First-principles data

Calculations on an In atom (bonded to 5 O and 1 H; to 6 O without the defect; 2.37 Å from the defect) at interstitial H (charge -1; as H on metal; nearest metals Zn at 1.8 Å, In at 2.0 Å, In at 2.4 Å, Ga at 2.7 Å and Ga at 2.7 Å) in InGaZnO4 quenched into the amorphous state at 3 K ps⁻¹ with r²SCAN (remark: such values missed their lab check, which had only other elements; a learned potential made the glass; usually not the lowest form at this charge) yield a ¹¹⁵In quadrupole coupling C_Q (eQV_zz/h) of 242 MHz and a η_Q of 0.78. Calculations on an In atom (bonded to 6 O; 3.98 Å from the defect) at an O vacancy holding one H (charge +1; as H on metal; the missing O was bonded to 3 In and 1 Ga; nearest metals In at 2.1 Å, Ga at 2.1 Å, In at 2.4 Å, In at 2.6 Å and In at 3.3 Å) in amorphous In-Ga-O with In:Ga = 2:1 with r²SCAN (remark: such values missed their lab check, which had only other elements; a learned potential made the glass) yield a ¹¹⁵In quadrupole coupling C_Q (eQV_zz/h) of -79 MHz and a η_Q of 0.89. Calculations on an In atom (bonded to 5 O; to 6 O without the defect; 3.79 Å from the defect) at an O vacancy (charge 0; the missing O was bonded to 3 In and 1 Ga; nearest metals In at 1.3 Å, Ga at 2.0 Å, In at 2.4 Å, In at 2.5 Å and Zn at 3.1 Å) in amorphous 1:2:1 indium-gallium-zinc oxide with HSE06 on r2SCAN geometries (remark: such values missed their lab check, which had only other elements; a learned potential made the glass) yield a ¹¹⁵In quadrupole coupling C_Q (eQV_zz/h) of -247 MHz. With r²SCAN, we obtain for an In atom (bonded to 6 O; to 5 O without the defect; 2.79 Å from the defect) at interstitial H (charge -1; as a hydroxyl; nearest metals In at 2.5 Å, In at 2.5 Å, In at 2.6 Å, In at 2.8 Å and In at 2.8 Å) in am-In2O3 (remark: such values missed their lab check, which had only other elements; a learned potential made the glass; it may ionize in a larger cell; metals trap two of the electrons, and in HSE06 such forms are almost never as stable as charge +1; includes a lasting rearrangement of the glass) a ¹¹⁵In quadrupole coupling C_Q (eQV_zz/h) of 343 MHz and a η_Q of 0.16. Calculations on an In atom (bonded to 6 O; 3.77 Å from the defect) at an O vacancy holding one H (charge +1; as H on metal; the missing O was bonded to 2 In, 1 Ga and 1 Zn; nearest metals Zn at 1.9 Å, In at 2.2 Å, Ga at 2.4 Å, In at 2.6 Å and Zn at 3.1 Å) in amorphous In-Ga-Zn oxide (In:Ga:Zn = 2:1:2) with HSE06 on r2SCAN geometries (remark: such values missed their lab check, which had only other elements; a learned potential made the glass; the sign means little, as η is near 1) yield a ¹¹⁵In quadrupole coupling C_Q (eQV_zz/h) of -311 MHz. Calculations on an In atom (bonded to 5 O at 2.09 to 2.25 Å) in amorphous 4:2:3 indium-gallium-zinc oxide (undefected host, quenched structure no. 6) with HSE06 on r2SCAN geometries (remark: such values missed their lab check, which had only other elements; a learned potential made the glass) yield a ¹¹⁵In quadrupole coupling C_Q (eQV_zz/h) of -175 MHz. Calculations on an In atom (bonded to 6 O; 3.57 Å from the defect) at interstitial H (charge -1; as H on metal; nearest metals Ga at 1.6 Å, Ga at 2.1 Å, Ga at 3.1 Å, In at 3.2 Å and In at 3.2 Å) in amorphous 3:1:1 indium-gallium-zinc oxide with LAK on r2SCAN geometries (remark: such values missed their lab check, which had only other elements; a learned potential made the glass; usually not the lowest form at this charge) yield a ¹¹⁵In quadrupole coupling C_Q (eQV_zz/h) of -230 MHz. Calculations on an In atom (bonded to 6 O; 3.07 Å from the defect) at interstitial H (charge +1; as a hydroxyl; nearest metals In at 2.6 Å, In at 2.6 Å, In at 3.0 Å, In at 3.1 Å and In at 3.2 Å) in amorphous 10:1:1 indium-gallium-zinc oxide with r²SCAN (remark: such values missed their lab check, which had only other elements; a learned potential made the glass; includes a lasting rearrangement of the glass) yield a ¹¹⁵In quadrupole coupling C_Q (eQV_zz/h) of 152 MHz and a η_Q of 0.84. Calculations on an In atom (bonded to 5 O; 3.51 Å from the defect) at an O vacancy holding one H (charge +1; as H on metal; the missing O was bonded to 3 In and 1 Zn; nearest metals In at 1.9 Å, In at 2.5 Å, In at 2.5 Å, Zn at 2.6 Å and In at 3.3 Å) in amorphous In-Ga-Zn oxide (In:Ga:Zn = 5:1:3) with LAK on r2SCAN geometries (remark: such values missed their lab check, which had only other elements; a learned potential made the glass; includes a lasting rearrangement of the glass) yield a ¹¹⁵In quadrupole coupling C_Q (eQV_zz/h) of -192 MHz. With r²SCAN, we obtain for an In atom (bonded to 6 O; 2.62 Å from the defect) at interstitial H (charge -1; as H on metal; nearest metals Zn at 1.7 Å, In at 2.0 Å, In at 2.6 Å, Zn at 3.0 Å and Ga at 3.1 Å) in amorphous 5:1:6 indium-gallium-zinc oxide (remark: such values missed their lab check, which had only other elements; a learned potential made the glass; usually not the lowest form at this charge) a ¹¹⁵In quadrupole coupling C_Q (eQV_zz/h) of 184 MHz and a η_Q of 0.63. With HSE06 on r2SCAN geometries, we obtain for an In atom (bonded to 5 O and 1 H; to 5 O without the defect; 1.94 Å from the defect) at interstitial H (charge -1; as H on metal; nearest metals Zn at 1.6 Å, In at 1.9 Å, Zn at 2.4 Å, Zn at 2.7 Å and In at 2.8 Å) in amorphous In-Zn-O with In:Zn = 1:1 (remark: such values missed their lab check, which had only other elements; a learned potential made the glass; usually not the lowest form at this charge) a ¹¹⁵In quadrupole coupling C_Q (eQV_zz/h) of 101 MHz. Calculations on an In atom (bonded to 6 O at 2.05 to 2.30 Å) in amorphous In-Ga-Zn oxide (In:Ga:Zn = 3:1:2) (defect-free, quenched sample 2) with r2SCAN with semicore states (remark: such values missed their lab check, which had only other elements; a learned potential made the glass) yield a ¹¹⁵In quadrupole coupling C_Q (eQV_zz/h) of -248 MHz. Calculations on an In atom (bonded to 5 O; 3.20 Å from the defect) at interstitial H (charge -1; as H on metal; nearest metals Ga at 1.6 Å, Ga at 2.0 Å, Ga at 2.8 Å, In at 3.2 Å and In at 3.2 Å) in amorphous In-Ga-O with In:Ga = 1:1 with HSE06 on r2SCAN geometries (remark: such values missed their lab check, which had only other elements; a learned potential made the glass; usually not the lowest form at this charge) yield a ¹¹⁵In quadrupole coupling C_Q (eQV_zz/h) of -268 MHz. Calculations on an In atom (bonded to 6 O; 3.93 Å from the defect) at an O vacancy (charge 0; the missing O was bonded to 2 In and 1 Ga; nearest metals Ga at 1.6 Å, In at 2.0 Å, In at 2.2 Å, Ga at 3.0 Å and In at 3.5 Å) in amorphous In-Ga oxide (In:Ga = 3:1) with LAK on r2SCAN geometries (remark: such values missed their lab check, which had only other elements; a learned potential made the glass) yield a ¹¹⁵In quadrupole coupling C_Q (eQV_zz/h) of 274 MHz. Calculations on an In atom (bonded to 6 O at 2.13 to 2.51 Å) in amorphous 2:2:1 indium-gallium-zinc oxide (undefected host, quenched structure no. 8) with r2SCAN with semicore states (remark: such values missed their lab check, which had only other elements; a learned potential made the glass) yield a ¹¹⁵In quadrupole coupling C_Q (eQV_zz/h) of -154 MHz. With r²SCAN, we obtain for an In atom (bonded to 6 O at 2.12 to 2.24 Å) in amorphous In-Ga-Zn oxide (In:Ga:Zn = 2:1:1) (defect-free, quenched sample 1) (remark: such values missed their lab check, which had only other elements; a learned potential made the glass) a ¹¹⁵In quadrupole coupling C_Q (eQV_zz/h) of 122 MHz and a η_Q of 0.12.